Computed values

Formula & Space group & Functional & Remark & Magnetic moment per atom [Bohr magnetons per atom] & measured \\
\hline
RbSc$_2$SbS$_5$ & C2/m, No. 12 & r²SCAN+rVV10 & - & 0.00 & - \\
Nd$_2$NiO$_4$ & I4/mmm, No. 139 & r²SCAN+U & 4f moments left out & 0.00 & - \\
CuReN$_2$ & P6$_3$/mmc, No. 194 & r²SCAN & - & 0.00 & - \\
KCrBr$_3$ & Pnma, No. 62 & r²SCAN & - & 0.80 & - \\
CsThPS & Pnma, No. 62 & r²SCAN & - & 0.00 & - \\
Pd$_2$IBrCl$_2$ & Pc & r²SCAN+rVV10 & - & 0.00 & - \\
cobalt phosphosulfide & Pca2$_1$, No. 29 & r²SCAN & - & 0.00 & - \\
monoclinic SnFeSr$_{2}$O$_{6}$ & P2$_{1}$/c & r²SCAN+U & - & 0.40 & - \\
Cu$_2$MnAl Heusler alloy & Fm$\bar{3}$m, No. 225 & r²SCAN & - & 0.94 & saturation moment per atom 1 μB (extrapolated to 0 K) \\
Pr$_2$Si$_4$N$_7$ & F$\bar{4}$3m, No. 216 & PBE & 4f moments left out & 0.00 & - \\
MgH2F4 & Pnnm & r²SCAN+rVV10 & - & 0.00 & - \\
KPtAu & Cmcm, No. 63 & r²SCAN & - & 0.00 & - \\